Ba$_{6}$ZrSe$_{5}$S$_{3}$ in Fmm2 by revTPSS (remark: doubtful: it includes the strain energy of another functional's geometry) → formation enthalpy -2.04 eV per atom
MgZn$_{2}$Te$_{3}$ in Imm2 by DFT (PBEsol) → formation enthalpy -0.53 eV per atom
Fr$_{4}$Ag$_{3}$AuS$_{4}$ in C2/m by DFT (r2SCAN) → formation enthalpy -0.81 eV per atom
MgPtIn in F-43m by RPA@r2SCAN → formation enthalpy -0.61 eV per atom
MnRh$_{2}$ in C2/m by WC (remark: not the ground state) → formation enthalpy -0.09 eV per atom
In$_{3}$BN$_{3}$P in P3m1 by PET-OMAD-S (machine-learned potential) → formation enthalpy -0.08 eV per atom
ZrTi2Pd3Zn6 in Imm2 by r2SCAN+D3(BJ) → formation enthalpy -0.45 eV per atom
TlHBr in Immm by RPA@r2SCAN (remark: doubtful: it includes the strain energy of another functional's geometry) → formation enthalpy -0.65 eV per atom
ordered NiGa$_{0.25}$Al$_{0.75}$ in P4/mmm by hybrid DFT (HSE06) (remark: doubtful: it includes the strain energy of another functional's geometry) → formation enthalpy -0.65 eV per atom
TiNbGe in P4/nmm by DFT (PBEsol) → formation enthalpy -0.57 eV per atom
Si$_{3}$Ge$_{2}$Sn in I-4m2 by r2SCAN+rVV10 → formation enthalpy 0.07 eV per atom
Hf$_{3}$ON in R3m by DFT-LDA → formation enthalpy -2.04 eV per atom
Ta3TiC2 in Pm by DFT-LDA (remark: doubtful: it includes the strain energy of another functional's geometry) → formation enthalpy -0.62 eV per atom
Sn2Sb2Te3Se2 in Cm by DFT (PBEsol) → formation enthalpy -0.20 eV per atom
HfPtGe$_{2}$ in P4/nmm by DFT (PBEsol) → formation enthalpy -0.62 eV per atom
LaAg$_{2}$Si$_{2}$ in I4/mmm by SOGGA11 → formation enthalpy -0.48 eV per atom